Simulation summary

We ran HSE06+D3 on InYTe3 in Cmc2_1, No. 36 and found that its cell volume per atom is 32.4 Å³ per atom. We ran ensemble Monte Carlo (on r²SCAN's valleys corrected by HSE06) on In3GaO6 in R-3 and found that its peak drift velocity v_p of electrons is 2.81 10⁷ cm/s, its field required for 90% of maximum electron velocity is 220 kV/cm, its longitudinal electron mobility (∥ E, Monte Carlo) is 490 cm² V⁻¹ s⁻¹, its mean electron energy ⟨E⟩ (F = 300 kV/cm) is 0.959 eV, its electron ⟨v⟩ over the first 50 nm travelled at F = 300 kV/cm is 2.76 10⁷ cm/s and its v_drift (electrons, F = 300 kV/cm) is 2.80 10⁷ cm/s.